First-principles data

When a (210) slab of cubic Ti3Cu2O (#213) is calculated with GGA-PBEsol, the work function is 3.57 eV.
We ran r²SCAN on a (021) slab of orthorhombic Y5Fe2Te2 (#63) and found that its work function is 2.81 eV.